First-principles data

At the DFT-HSE06 level, Gd3O23Y13 (space group P1, triclinic) shows a calculated energy band gap of 1.7 eV. At the r²SCAN+rVV10 level, C2CuF12Fe2GeO4 (space group C2/c, monoclinic) shows a calculated energy band gap of 1.8 eV.